r2SCAN on HSE06 geometries run on beta-Ga₂O₃ (C2/m, #12), Be_Ga-In_Ga, charge 0, spin 1/2, on the Ga site with 4 O at a mean 1.84 Å and the Ga site with 6 O at a mean 2.00 Å, about C1 symmetry, nucleus: O with 1 Be at 1.84 Å, 1 Ga at 2.10 Å and 1 In at 2.22 Å, with the most spin (remark: in a test radical the isotropic part was over 25% off the all-electron value) finished: isotropic ¹⁷O hyperfine coupling a = -96.0 MHz, axial ¹⁷O hyperfine coupling b (A∥ = a + 2b) = -118 MHz
HSE06 ΔSCF on r2SCAN geometries run on amorphous In-Ga-Zn-O (In:Ga:Zn = 2:1:2), In atom (with a share of the trapped electrons; neighbours O at 2.14, 2.15, 2.20 and 2.34 Å; nearest metal Ga at 2.69 Å; 1.87 Å from the defect) at an O vacancy with one H 3.2 Å away (charge -1; as H on metal; the missing O was bonded to 1 In, 1 Ga and 2 Zn; the metals nearest to the vacant site are Ga at 1.5 Å, In at 1.9 Å, Zn at 2.2 Å, In at 3.0 Å and In at 3.6 Å) (remark: not checked against measurements; a learned potential made the glass; metals trap two of the electrons, and in HSE06 such forms are almost never as stable as charge +1; without the cell's charged background, about 0.2 eV higher per unit of positive charge) finished: core-level In 3d binding-energy shift (relative to its element's mean in the defect-free film) = -0.23 eV
r2SCAN+rVV10 run on Ti(NMe2)4 adsorbed on bare rutile SnO2(110), coverage 0.78 per nm², intact (remark: at best metastable, as a reacted form is lower in r2SCAN+rVV10) finished: deformation energy of the surface = 1.09 eV, deformation energy of the adsorbate = 1.86 eV, interaction energy of the deformed adsorbate and surface = -5.59 eV, nonlocal dispersion term of the adsorption energy = -1.07 eV
DFT (r2SCAN) run on amorphous In-Ga-Zn-O (In:Ga:Zn = 4:1:1), Zn atom (bonded to 5 O at 2.00 to 2.13 Å), defect-free, quenched sample 7 (remark: such values missed their lab check; a learned potential made the glass) finished: quadrupole coupling C_Q of ⁶⁷Zn = -11.0 MHz, field-gradient asymmetry η = 0.85